Compound & Space group & System & Method & Remark & Result \\
\hline
TaW2Ti4Mo2 & C2/m, no. 12 & - & optB88-vdW & doubtful: it includes the strain energy of another functional's geometry & enthalpy of formation -0.1 eV atom⁻¹ \\
Ti3PdPt2Si3 & P3m1, no. 156 & - & r2SCAN & - & enthalpy of formation -0.4 eV atom⁻¹ \\
Zn2CdSe3 & Cmc21, no. 36 & - & HSE06 & - & computed minimum direct energy gap 2.036 eV \\
Ti7Mn2 & C2/m, no. 12 & biaxial ε_∥ = +0.8%, (001) plane & PBEsol & - & average DOS within approximately ±0.2 eV of the Fermi level 1.059 states/eV per atom; strain energy per atom 1.433 meV atom⁻¹; direction-averaged in-plane stress σ_ip (positive for tension) 2.015 GPa \\
LuSbO4 & P2/c, no. 13 & - & PBEsol & - & crystal density 8.101 g/cm3; ⟨d_NN⟩ 2.009 angstrom; lattice parameter a 5.057 angstrom; b 5.569 angstrom; unit-cell edge length c 5.278 angstrom; ∠(a, c) of the conventional cell 95.84 deg \\
Mg2CdZnO4 & Cmmm, no. 65 & - & HSE06 & - & computed electronic band gap 2.6 eV \\
Sc2CoRh3Sn2 & Fmmm, no. 69 & uniaxial strain ∥ [100]: -1.5% & HSE12s & - & computed electronic band gap 0.0 eV \\
ZnHgV2O7 & C2, no. 5 & C2 configuration, 33% heteroatomic pairs & LDA+U & - & computed electronic band gap 2.2 eV \\